* monoclinic hafnium oxide, P atom occupying an O lattice site, at the O site with 3 Hf neighbors (average distance 2.08 Å), spin moment 1 μB in the +6 charge state and 0 μB in the +5 charge state, with the +5 charge state in a metastable structure: DFT (r2SCAN) (remark: it has rearranged away from the named sites; one charge is never the lowest (negative U); an unsure charge correction; this method missed its lab check) ε(6+/5+) − Ev 0.59 eV, Ec − ε(6+/5+) 4.00 eV